According to LAK on r²SCAN geometries, wz-CdS (P6_3mc) with 2.78% Cl substitution on the S sublattice, 5.5×10²⁰ cm⁻³ (ordered neutral dopants, r2SCAN+rVV10 lattice parameters of the pristine host, spin-orbit coupling neglected) (remark: the same calculation in HSE06 missed its lab check) has a Fermi level position with respect to the valence band edge (E<sub>F</sub> − E<sub>v</sub>) of 2.838 eV, an energy upshift ΔE of the fundamental absorption edge of 0.975 eV, a m*<sub>opt</sub> (electrons) of 0.387 mₑ and a ħω_p of 1.41 eV.

According to HSE06 on r²SCAN geometries, I-doped ZnSe (F-43m, 6.25% of Se sites substituted, 1.4×10²¹ cm⁻³) (periodic dopants in charge state q = 0, undoped lattice parameters from r2SCAN, w/o SOC) (remark: this method missed its lab check; the sampled k-points may miss some valleys) has a Fermi level position with respect to the valence band edge (E<sub>F</sub> − E<sub>v</sub>) of 3.764 eV, an energy upshift ΔE of the fundamental absorption edge of 1.535 eV, a m*<sub>opt</sub> (electrons) of 0.387 mₑ and a ħω_p of 2.21 eV.

At the HSE06 on r²SCAN geometries level, Zn<sub>2</sub>SnO<sub>4</sub> (P<sub>4122</sub>), with 3.12% of O replaced by F (1.5 × 10^21 cm^-3) (q = 0 dopants repeated periodically, site bonded to 3 Zn and 1 Sn, r2SCAN lattice constants of the undoped host, site point group 1, spin-orbit omitted) (remark: this method missed its lab check; another form is close in energy, and other methods may prefer it) shows a Fermi level position with respect to the valence band edge (E<sub>F</sub> − E<sub>v</sub>) of 4.421 eV, an energy upshift ΔE of the fundamental absorption edge of 1.194 eV, a m*<sub>opt</sub> (electrons) of 0.448 mₑ and a ħω_p of 2.18 eV.

At the HSE06 on r²SCAN geometries level, anatase TiO2 (I41/amd) with Sb on 6.25% of the Ti sites (1.8×10²¹ cm⁻³) (periodic array of neutral dopants, at the undoped r2SCAN lattice, no spin-orbit coupling) (remark: this method missed its lab check; the Fermi level is uncertain) shows a Fermi level position with respect to the valence band edge (E<sub>F</sub> − E<sub>v</sub>) of 4.230 eV.